Simulation summary

InSnSbO6 (P42nm), (110) face / r²SCAN / ionization potential: 7.42 eV
NdCrB4 (Pbam) / PBEsol / energy of formation: -0.57 eV per atom
Hg3V2O6 (C2/m) / DD-r2SCANH with spin-orbit coupling / calculated band gap: 1.29 eV
Li2PdAg2 (P4/mmm) / r²SCAN / plasma energy in r2SCAN: 7.06 eV / resistivity at 300 K of a square wire 8 nm wide in r2SCAN: 15.4 μΩ cm / phonon-limited resistivity at 77 K by Ziman's formula in r2SCAN: 0.82 μΩ cm / Drude lifetime of the electrons at 300 K: 21.8 fs / rise of the phonon-limited resistivity with temperature at 300 K in r2SCAN: 0.368 % per K / ratio of the highest to the lowest resistivity by direction in r2SCAN: 1.00
ScZrCN (R3m) / r²SCAN / phonon-limited resistivity at 300 K along the best direction in r2SCAN: 44.39 μΩ cm / ratio of the highest to the lowest resistivity by direction in r2SCAN: 1.01 / phonon-limited resistivity at 77 K by Ziman's formula in r2SCAN: 2.20 μΩ cm / rise of the phonon-limited resistivity with temperature at 300 K: 0.481 % per K / Drude lifetime of the electrons at 300 K in r2SCAN: 23.0 fs / plasma energy in r2SCAN: 2.19 eV
La3ThSi8 (P-4m2) / r²SCAN / density: 5.63 g/cm³ / energy above competing phases: 14 meV/atom / cohesive energy: 5.26 eV/atom / states at Fermi level: 0.51 per eV per atom
TcGa2Sn (P42/mnm) / HSE06 / calculated band gap: 0.64 eV
ScMg9N2 (R3m) / r²SCAN / resistivity at 300 K of a square wire 8 nm wide in r2SCAN: 15.9 μΩ cm
PbPtSe3 (P21/m) / r2SCAN+rVV10 / volume: 24.3 Å³ per atom
BaCa2MgCd5AsP5 (Cm), carriers: electrons / HSE06 / least vertical distance from the electrons' band to the next, near its edge, in HSE06, up to 5 eV: 0.32 eV
ScZrTa2N4 (P-3m1), (10-11) face / r²SCAN / surface energy: 2.31 J/m²
LiTiOF3 (Pc) / r2SCANh / energy of formation: -3.50 eV per atom
PbSn2GeTe4 (Cm) / strained cells' levels (r2SCAN, without spin-orbit coupling) / holes' deformation potential: 4.1 eV
MnAl6C5 (P2/c) / r²SCAN / energy of formation: -0.12 eV per atom
LiCaBr5 (Pnma) / r²SCAN / density: 3.43 g/cm³ / energy above competing phases: 39 meV/atom / cohesive energy: 2.92 eV/atom
ZrSnO3 (R-3) / r2SCANh / energy of formation: -2.68 eV per atom